{"compound": "C", "space_group": "Fd-3m", "system": "Ba on C's site, with the pure elements as reservoirs", "method": "HSE06", "remark": "not checked against measurements", "formation energy with Fermi level at valence band top (charge +1) [eV]": 22.62}
{"compound": "ordered Hf₀.₅Zr₀.₅O₂", "space_group": "#4", "system": "Al interstitial defect, ordered phase of the alloy, optimal growth conditions for incorporation, Al chemical potential -0.49 eV relative to its elemental reference", "method": "r²SCAN with HSE06 band edges", "remark": "a lower state may be missing; not checked against measurements", "formation energy with Fermi level at valence band top (charge +3) [eV]": -8.27, "formation energy with Fermi level at valence band top (charge +1) [eV]": 0.66, "formation energy with Fermi level at valence band top (charge 0) [eV]": 5.37, "formation energy with Fermi level at valence band top (charge -1) [eV]": 10.29, "formation energy with Fermi level in mid gap [eV]": 0.29}
{"compound": "alpha-arsenic triselenide", "system": "Mo interstitial defect, best-case growth conditions for incorporation, μ_Mo = -1.8 eV with the elemental standard state as zero", "method": "r²SCAN+rVV10 with HSE06 band edges", "remark": "a lower state may be missing; an unsure finite-size correction; not checked against measurements", "formation energy with Fermi level at valence band top (charge +4) [eV]": 1.27}
{"compound": "cubic indium oxide", "system": "Ta substituting for In, Wyckoff 24d, CN = 6 (O), d_avg = 2.19 Å, optimal growth conditions for incorporation, μ_Ta = μ_Ta(element) + (-3.48 eV), μ_In = μ_In(element) + (-0.02 eV)", "method": "r²SCAN with HSE06 band edges + a hydrogenic model with r²SCAN's band mass", "remark": "not checked against measurements", "formation energy with Fermi level at valence band top (charge +1) [eV]": -2.99, "formation energy with Fermi level at valence band top (charge 0) [eV]": -0.41}
{"compound": "4H-SiC", "space_group": "P63mc", "system": "P on Si's site, on the 2a site with 4 C neighbours at a mean 1.88 Å, in the growth that favours it most, with chemical potentials relative to the elements of 0 eV for P and -0.59 eV for Si", "method": "r²SCAN with HSE06 band edges", "remark": "not checked against measurements", "formation energy with Fermi level at valence band top (charge +1) [eV]": -1.34, "formation energy with Fermi level in mid gap [eV]": 0.23}
{"compound": "wurtzite beryllium oxide", "system": "Ni interstitial defect, atoms exchanged with reservoirs of the pure elements", "method": "HSE06", "remark": "a lower state may be missing; a hybrid suits this metal reservoir poorly; not checked against measurements", "formation energy with Fermi level at valence band top (charge -2) [eV]": 24.50}
{"compound": "t-zirconia", "system": "vanadium substituting for Zr, atoms exchanged with reservoirs of the pure elements", "method": "HSE06", "remark": "not converged with the cell's size; a hybrid suits this metal reservoir poorly; not checked against measurements", "formation energy with Fermi level at valence band top (charge -3) [eV]": 16.87}
{"compound": "rhombohedral molybdenum disulfide", "system": "Cr interstitial defect, best-case growth conditions for incorporation, μ_Cr = -0.43 eV with the elemental standard state as zero", "method": "r²SCAN+rVV10 with HSE06 band edges", "remark": "a lower state may be missing; not checked against measurements", "formation energy with Fermi level at valence band top (charge +2) [eV]": 0.34, "formation energy with Fermi level at valence band top (charge +1) [eV]": 0.58, "formation energy with Fermi level at valence band top (charge 0) [eV]": 1.99, "formation energy with Fermi level in mid gap [eV]": 1.29}
{"compound": "calcium fluoride", "space_group": "#225", "system": "Ni interstitial defect, best-case growth conditions for incorporation, μ_Ni = 0 eV with the elemental standard state as zero", "method": "r²SCAN with HSE06 band edges", "remark": "a lower state may be missing; not checked against measurements", "formation energy with Fermi level at valence band top (charge +1) [eV]": -1.42, "formation energy with Fermi level at valence band top (charge 0) [eV]": 5.58, "formation energy with Fermi level at valence band top (charge -2) [eV]": 21.88, "formation energy with Fermi level in mid gap [eV]": 3.30}
{"compound": "beta-Si3N4", "space_group": "P63/m", "system": "In on Si's site, in the growth that favours it most, with chemical potentials relative to the elements of 0 eV for In and -1.6 eV for Si", "method": "r²SCAN with HSE06 band edges", "remark": "not converged with the cell's size; not checked against measurements", "formation energy with Fermi level at valence band top (charge -1) [eV]": 5.28, "formation energy with Fermi level at valence band top (charge -2) [eV]": 11.50, "formation energy with Fermi level in mid gap [eV]": 2.39}
{"compound": "tetragonal barium titanate", "system": "P substituting for Ba, growth conditions chosen to minimise the dopant's formation energy, chemical potentials of -0.32 eV (P) and -2.96 eV (Ba) referenced to the elements", "method": "r²SCAN with HSE06 band edges", "remark": "the perfect host is probably unstable at 0 K; not checked against measurements", "formation energy with Fermi level at valence band top (charge +3) [eV]": -4.48, "formation energy with Fermi level at valence band top (charge +2) [eV]": -1.90, "formation energy with Fermi level at valence band top (charge +1) [eV]": -0.46, "formation energy with Fermi level in mid gap [eV]": 0.48}
{"compound": "cubic scandium oxide", "space_group": "#206", "system": "C substituting for O, growth conditions chosen to minimise the dopant's formation energy, chemical potentials of 0 eV (C) and -5.36 eV (O) referenced to the elements", "method": "r²SCAN with HSE06 band edges", "remark": "an unsure finite-size correction; not checked against measurements", "formation energy with Fermi level at valence band top (charge +4) [eV]": -7.00}